Computed values

Formula; Symmetry; Method; Volume [Å³/atom]
orthorhombic CoHoGe; #62; r2SCAN meta-GGA; 17